Calculated properties

- H3La2N in Pn-3m, no. 224: HSE06 formation energy from the elements -0.84 eV per atom
- NbO7Y3 in C2221, no. 20: r2SCAN formation energy from the elements -3.64 eV per atom
- GaNaSi2Te6 in I4/mcm, no. 140: PBEsol formation energy from the elements -0.22 eV per atom
- TcP in Pnma: r2SCAN formation energy from the elements -0.63 eV per atom
- BiGa4In12P15 in I-43m, no. 217: r2SCAN formation energy from the elements -0.37 eV per atom
- Ba2NiO6Pt in P31m, no. 157, no spin: r²SCAN+U formation energy from the elements -1.84 eV per atom
- Ca2NiOs3 in P63/mmc: r2SCAN formation energy from the elements 0.01 eV per atom
- CsInS2 in I4/mcm, no. 140: r²SCAN+rVV10 formation energy from the elements -1.15 eV per atom
- KBiO3 (potassium bismuthate) in P-31c, no. 163: r2SCAN formation energy from the elements -1.28 eV per atom
- rhombohedral CuLaO3: r2SCAN formation energy from the elements -2.27 eV per atom
- HgPS2Ta2 in P-6m2, no. 187: r2SCAN formation energy from the elements -0.93 eV per atom
- Au5Nb7Pd14Pt in Cm, no. 8: r2SCAN formation energy from the elements -0.34 eV per atom